Calculations on CuO (space group P42/mmc) (+2.4% uniaxial strain along [001]) with HSE yield a density of states N(E) averaged over approximately EF ± 0.2 eV of 0.388 states/eV per atom and a mean Fermi speed of 3.870 10⁵ m/s.
With SevenNet-0 (machine-learned potential), we obtain for monoclinic MgTiF6 (space group No. 12) a heat of formation of -3.47 eV atom⁻¹.
With PET-MAD-S 1.6 (machine-learned potential), we obtain for orthorhombic LaScO3 (uniaxial strain ∥ [010]: -1.2%) a ΔE vs. the undeformed cell of 1.296 meV atom⁻¹ and a uniaxial stress σ (positive in tension) of -2.580 GPa.
Calculations on tetragonal Cu2AuIn (space group No. 123) with LDA (VWN) yield a density of states N(E) averaged over approximately EF ± 0.2 eV of 0.268 states/eV per atom and a mean Fermi speed of 11.08 10⁵ m/s.
With LDA, we obtain for tetragonal PbSiS4 (space group No. 82) (remark: doubtful: it relaxed to a cell whose proportions differ from the given one's by over 8%) a softest optical mode frequency at q = 0 (negative if unstable) of 75.98 cm⁻¹.
Calculations on rhombohedral KClF6 (space group No. 148) with LDA yield a calculated smallest valence-to-conduction band gap at the same k-point of 3.418 eV.
With GGA-PBEsol, we obtain for YAlGe (space group P-6m2) a heat of formation of -0.66 eV atom⁻¹.
With SOGGA, we obtain for rhombohedral Ge2MnSe4 (space group No. 166) a density of states N(E) averaged over approximately EF ± 0.2 eV of 0.423 states/eV per atom, a spin polarisation near the Fermi level of 46.59 % and a largest local spin magnetic moment μ_spin of 3.483 μ_B.
Calculations on tetragonal Sc5Te (space group No. 123) with GGA-PBEsol (remark: doubtful: the average over energy may be far from the value at the Fermi level itself, and can even change the other way) yield a density of states N(E) averaged over approximately EF ± 0.2 eV of 1.455 states/eV per atom.
Calculations on orthorhombic ordered Al1.5Ga0.5SiO5 (space group No. 34) with GGA-PBEsol yield a static relative permittivity of 7.9.
With HSE, we obtain for rhombohedral TiNb3Cu2Al6 (space group No. 160) a mean atomic volume of 15.1 A^3/atom.
With RPA@r2SCAN, we obtain for NbCr3 (space group Immm) a heat of formation of 0.09 eV atom⁻¹.